DFT results

crystal & symmetry & system & functional & remark & result \\
\hline
Fe7Si & I4/mmm & - & PET-OMat-S (machine-learned potential) & - & ΔE_f -0.15 eV/atom \\
(11-20)-oriented MgCd3SeTe3 surface & P3m1 & 6.8 Å film & r2SCAN meta-GGA & - & calculated E_g (direct) 2.317 eV \\
VRh2 & Pnma & (001) surface, 15.3 Å film & r2SCAN meta-GGA & - & mean density of states in a window of roughly ±0.2 eV centred on E_F 0.788 states/eV per atom \\
SrHOBr & C2/m & - & HSE06 hybrid DFT & - & smallest interatomic separation 0.961 angstrom \\
(110)-oriented Au3InSb2 surface & I4/mmm & 11.2 Å film & MS-B86bl & doubtful: it includes the strain energy of another functional's geometry & surface energy per unit area 0.42 J m-2 \\
Na2Te2O7 & Imma & silver atom occupying a sodium lattice site (Ag_{Na}) (site 1 of 2), 1 in 8 & TASK & - & total spin moment m_s of the cell 0.001 μB; maximum spin magnetic moment on a single atom 0.001 μB \\
Co2Ag2Cu & C2/m & - & GGA-PBEsol & - & magnetic moment per atom 0.66 μ_B/atom \\
(100)-oriented SrPd2InSn surface & P4/nmm & 7.0 Å film & HSE06 hybrid DFT & doubtful: it includes the strain energy of another functional's geometry & surface energy per unit area 0.83 J m-2 \\